1. In3RhSc4 (space group P4/mmm): revTPSS (remark: the magnetic order is undecided) largest atomic magnetic moment 0.26 Bohr magnetons, saturation magnetisation μ_0M_s 0.00 T, abs(P(EF)) 0.00 %, energy advantage of parallel spin alignment over the best alternative arrangement -2 meV per magnetic atom